Compound	Symmetry	Functional	net spin moment [μ_B/atom]
Heusler-type Mn3Si	-	LDA	0.33
Co5FeNi2	No. 139	HSE	1.77